Calculated properties

compound & case & method & remark & core-level C 1s binding energy (from the vacuum level of the adsorbate-free surface, calibrated to one measured line) [eV] \\
\hline
2×1-reconstructed Si(100) slab with both atoms of every dimer singly F-terminated & C atom (in C4F5; bonded to 2 F and C; C-F 1.31 Å, C-C 1.33 Å) of reacted hexafluorobutadiene (split into C4F5 (on Si) and F (on Si)), adsorbed at an areal density of 0.85/nm² & r²SCAN ΔSCF on r²SCAN+rVV10 geometries & its lab check passed, but had no case like this; other products may be lower & 294.87 \\